First-principles data

According to PBE, a (0001)-oriented surface of hcp Sc (film thickness 15.3 Å) has a DOS near EF (about ±0.2 eV) of 2.376 states/eV per atom.